Ti on the Si site at the (111) twin boundary in MnP-type NiSi, one solute atom per 1.14 nm² by PBEsol (remark: not checked against measurements) -> segregation energy at the most stable site, relative to a substitutional site in bulk NiSi (negative = favorable segregation) -0.46 eV